* initially bare Ir(111), after adsorbing 1.3 O per nm², 0.76 nm² cell: r2SCAN+rVV10 (remark: from a provisional projection) ICOHP_avg,before of retained Ir–Ir back bonds for surface Ir that ends up bonded to 1 added O -1.53 eV, final-state average ICOHP of the unbroken back bonds to Ir of surface Ir atoms having 1 added O neighbors -1.35 eV